First-principles data

We ran DFT (PBEsol) on the band of the Ge-H stretch of GeH bonded to Ge and Si (one mode per cell) at the reacting site after the step GeH3* → GeH* + H2(g) (at the two atoms of one dimer (Ge-GeH3 and Ge-H)) on otherwise H-terminated Si(001)-2×1 (lateral cell size 2.4 nm²) (remark: not checked against measurements; the product may have lower forms) and found that its infrared band strength per cell for out-of-plane polarisation is 11 km/mol.
When the band of the O-H stretch of hydrogen-bonded OH bonded to Si (the higher in wavenumber of 2 such; one mode per cell) at the reacting site after the step O-H* + O-Hf(C5H5)(NMe2)2* → (O)2Hf(C5H5)(NMe2)* + HNMe2 (earlier: HfCp(NMe2)3 binds at O-H and loses NMe2 as HNMe2) on amorphous SiO2 with 4.1 OH per nm² (1.5 nm² cell) is calculated with rev-vdW-DF2 (remark: not checked against measurements; one small patch, and a learned potential made the glass; the product may have lower forms), the infrared band strength per cell for out-of-plane polarisation is 19 km/mol.
When the band of the symmetric Mo-F stretch of F bonded to Mo (mixed with the Al-O stretch of OH bonded to two Al; bend of OH bonded to two Al; one mode per cell) at the reacting site after the step O-H* + MoF6 → O-MoF5* + HF on hydroxylated α-Al2O3(0001), with 15.3 bridging OH per nm² (1.4 nm² cell) is calculated with DFT (PBEsol) (remark: not checked against measurements; the product may have lower forms), the infrared band strength per cell for out-of-plane polarisation is 31 km/mol.
We ran DFT (PBEsol) on the band of the symmetric N-H stretch of NH2 bonded to Si (2 modes per cell) at the reacting site after the step N-H* + Hf(NEtMe)4 → N-Hf(NEtMe)3* + HNEtMe on β-Si₃N₄(0001) with 6.0 NH₂/nm² and 6.0 NH/nm² (lateral cell size 1.5 nm²) (remark: not checked against measurements; the product may have lower forms) and found that its infrared band strength per cell for out-of-plane polarisation is 7.0 km/mol.
When the band of the O-H stretch of OH bonded to two Hf (one mode per cell) at the reacting site after the step O-H* + HfCl4 → O-HfCl3* + HCl on hydroxylated m-HfO₂(001) with 7.6 bridging OH/nm² (lateral cell size 1.1 nm²) is calculated with DFT (PBEsol) (remark: not checked against measurements; the product may have lower forms; rough, from few k-points), the integrated IR absorption intensity per cell, summed over both in-plane polarisations is 62 km/mol.
When the band of the bend of GeH bonded to three Ge (8 modes per cell) at the reacting site after the step Ge-H* + Hf(NEtMe)4 → Ge-Hf(NEtMe)3* + HNEtMe on H/Ge(100)-(2×1) at 1 ML coverage (one H on each dimerized Ge) (lateral cell size 1.3 nm²) is calculated with DFT (PBEsol) (remark: not checked against measurements; the product may have lower forms), the infrared band strength per cell for out-of-plane polarisation is 1.0 km/mol.
When the band of the O-H stretch of OH bonded to Ta (3 modes per cell) on amorphous Ta2O5 with 4.7 OH per nm² (1.3 nm² cell) is calculated with r2SCAN+rVV10 (remark: not checked against measurements; one small patch, and a learned potential made the glass), the infrared band strength per cell for out-of-plane polarisation is 180 km/mol.
When the band of the O-H stretch of weakly hydrogen-bonded OH bonded to three Mg and Mo (2 modes per cell) at the reacting site after the step O-H* + MoO2Cl2 → O-MoO2Cl* + HCl on hydroxylated MgO(111), with 13.1 bridging OH per nm² (lateral cell size 0.9 nm²) is calculated with DFT (PBEsol) (remark: not checked against measurements; the product may have lower forms), the infrared band strength per cell for out-of-plane polarisation is 0.0 km/mol.
We ran rev-vdW-DF2 on the band of the C-H stretch of CH2 bonded to C and three Ru (the lower in wavenumber of 2 such; one mode per cell) at the reacting site before the step Et* + H* → C2H6 (earlier: C2H6 dissociates at a bond to H) on clean Ru(0001) surface (lateral cell size 1.0 nm²) (remark: not checked against measurements) and found that its infrared band strength per cell for out-of-plane polarisation is 2.6 km/mol.